First-principles data

Crystal & Space group & Case & Theory & Remark & Result \\
\hline
otherwise hydrogen-terminated Si(110) surface & - & band of the bend of SiH bonded to Ge and two Si (2 modes per cell) at the reacting site after the step Br* + H* → HBr(g) (at two bonded surface atoms (Ge-Br and Ge-H)), cell covering 1.3 square nanometres & r2SCAN+rVV10 & the product may have lower forms & ω_harm (intensity-weighted mean) 614 cm^-1; ω_harm (D in place of H) 454 cm^-1 \\
HZO & Pc & nitrogen incorporated on the oxygen sublattice paired with nitrogen incorporated on the oxygen sublattice, polar orthorhombic phase, Hf and Zr in alternate (001) planes, charge +3, at a 3-fold site of O and a 4-fold site of O, C1 symmetry, local vibrational mode: the only one, mainly a stretch of N-N & HSE06 at r2SCAN's lattice & its lab check passed, but had no case like this & harmonic wavenumber ν̃ 2037 cm^-1 \\
β-Si3N4(0001) with 6.0 NH2 and 6.0 NH per nm² & - & band of the C-H stretch of CH2 bonded to C and N (the higher in wavenumber of 2 such; one mode per cell) at the reacting site before the step N-Hf(NH2)(NEtMe)2* + NH3 → N-Hf(NH2)2(NEtMe)* + HNEtMe (earlier: Hf(NEtMe)4 binds at N-H and loses NEtMe as HNEtMe, then NH3 replaces the grafted group's NEtMe with NH2, releasing HNEtMe), 1.5 nm² cell & r2SCAN+rVV10 & such values missed their lab check in r2SCAN+rVV10 & band position (harmonic approximation) 3019 cm^-1; anharmonic frequency (Morse estimate) 2880 cm^-1; ω_harm (D in place of H) 2230 cm^-1 \\
clean Mo(110) & - & band of the C-C stretch of CH bonded to two C and Mo (mixed with the bend of CH bonded to two C and two Mo; the highest in wavenumber of 3 such; 2 modes per cell) at the reacting site after the step aniline → NHPh* + H* (aniline dissociates at a bond to H), cell covering 1.1 square nanometres & r2SCAN+rVV10 & such values missed their lab check in r2SCAN+rVV10; the product may have lower forms & ω_harm (intensity-weighted mean) 1428 cm^-1; ω_harm (D in place of H) 1378 cm^-1 \\
Q³ α-cristobalite SiO2(101) surface (4.9 SiOH nm⁻²) & - & band of the antisymmetric N-C stretch of CH3 bonded to N (the higher in wavenumber of 2 such; one mode per cell) at the reacting site after the step O-H* + SiMe2(NMe2)2 → O-SiMe(NMe2)2* + CH4, cell covering 1.6 square nanometres & rev-vdW-DF2 & such values missed their lab check in r2SCAN+rVV10; the product may have lower forms & band position (harmonic approximation) 1179 cm^-1 \\
wurtzite aluminum nitride & P63mc & scandium incorporated on the aluminum sublattice paired with boron incorporated on the aluminum sublattice, charge 0, C1 symmetry, local vibrational mode: the highest of 2, mainly a stretch of N-B, in a phonon gap & PBEsol at r2SCAN's lattice & its lab check passed, but had no case like this & harmonic wavenumber ν̃ 618 cm^-1 \\
4H-silicon carbide & P63mc & vanadium incorporated on the silicon sublattice paired with magnesium incorporated on the silicon sublattice, 4H polytype, charge 0, Cs symmetry, local vibrational mode: the 3rd highest of 3, mostly of atoms other than the defect's Mg, in a phonon gap & PBEsol at r2SCAN's lattice & its lab check passed, but had no case like this & harmonic frequency calculated in the 96-atom host supercell with one k-point 652 cm^-1 \\
bare Ru(0001) & - & band of the Si-F stretch of F bonded to Si (the higher in wavenumber of 2 such; one mode per cell) at the reacting site before the step F* + SiF3* → SiF4 (earlier: SiF4 dissociates at its bond to F), 1.0 nm² cell & r2SCAN+rVV10 & such values missed their lab check in r2SCAN+rVV10 & band position (harmonic approximation) 912 cm^-1 \\
clean Ag(111) & - & band of the rock of CH3 bonded to N (mixed with the antisymmetric N-C stretch of CH3 bonded to N; the 3rd highest in wavenumber of 3 such; one mode per cell) at the reacting site after the step SiMe3(NMe2) → SiMe3* + NMe2*, cell covering 1.2 square nanometres & PBEsol & such values missed their lab check in r2SCAN+rVV10; the product may have lower forms & band position (harmonic approximation) 1005 cm^-1 \\
cubic gallium arsenide & - & zinc incorporated on the gallium sublattice paired with boron incorporated on the gallium sublattice, charge -1, Cs symmetry, local vibrational mode: the 3rd highest of 3 & RPBE at r2SCAN's lattice & - & harmonic frequency calculated in the 64-atom host supercell with one k-point 491 cm^-1 \\
OH-terminated amorphous InGaZnO4 (6.9 OH nm⁻²) & - & band of the skeletal bend at N bonded to two C and Si (mixed with the skeletal bend at Si bonded to two C, N and O; one mode per cell) at the reacting site before the step O-H* + O-SiMe2(NMe2)* → (O)2SiMe2* + HNMe2 (earlier: SiMe2(NMe2)2 binds at O-H and loses NMe2 as HNMe2), cell covering 1.2 square nanometres & r2SCAN+rVV10 & such values missed their lab check in r2SCAN+rVV10; one small patch, and a learned potential made the glass & band position (harmonic approximation) 389 cm^-1; ω_harm (D in place of H) 342 cm^-1 \\
clean Cu(110) & - & band of the symmetric Cu-O stretch of O bonded to two Cu and Mo (one mode per cell) at the reacting site after the step MoO2Cl2 → MoO2Cl* + Cl*, cell covering 1.1 square nanometres & rev-vdW-DF2 & such values missed their lab check in r2SCAN+rVV10; the product may have lower forms & band position (harmonic approximation) 294 cm^-1 \\